DFT results

* amorphous HfO2 with 6.7 OH per nm², reaction O-H* + HfCl4 → O-HfCl3* + HCl at a full inhibitor layer of CF3C2H4SH (bound by CF3C2H4SH + OH* → C3H4SF3* + H2O; 3.3 per nm²), 1.19 nm² cell, gas at 10 Pa: transition-state theory on ωB97M-V//r2SCAN+rVV10 (remark: not checked against measurements; an unconfirmed saddle; one patch of a glass that a learned potential made; with estimated vibrations) base-10 logarithm of the unimolecular rate constant from the adsorbed state in s⁻¹ at 250 °C 8.0, log10 of the back-reaction rate constant in s⁻¹ at 250 °C 9.4, lg of the reactive collision probability at the surface at 250 °C 0.0